Computed values

According to DFT-PBEsol, rhombohedral BaIrIn$_{2}$ (R3m) (remark: without LO-TO splitting) has a highest zone-center phonon frequency of 170 cm-1.
At the PET-OMat-S (machine-learned potential) level, trigonal Y$_{3}$AuZn$_{2}$ (P-3m1) (remark: without LO-TO splitting) shows a highest zone-center phonon frequency of 153 cm-1.
According to DFT-PBEsol, Sc4GaN5 (Immm) (remark: without LO-TO splitting) has a highest zone-center phonon frequency of 658 cm-1.
At the PET-MAD-S 1.6 (machine-learned potential) level, trigonal Ti$_{2}$NbRu$_{6}$Al$_{3}$ (P-3m1) (remark: without LO-TO splitting) shows a highest zone-center phonon frequency of 319 cm-1.